According to r2SCAN+rVV10, a statistically disordered mixed crystal of La$_{2}$Sb$_{0.75}$Bi$_{0.25}$ (space group I4/mmm) has a formation energy of -1.1 eV/atom.

According to r2SCAN+rVV10, BiScS2 (space group C2/c) has a formation energy of -1.4 eV/atom.

At the r2SCAN level, a statistically disordered mixed crystal of Pt$_{0.867}$Ag$_{0.133}$S (space group P4$_{2}$/mmc) shows a formation energy of -0.5 eV/atom.

At the r2SCAN level, Mg$_{3}$Ba$_{2}$Si$_{4}$ (space group C2/m) shows a formation energy of -0.4 eV/atom.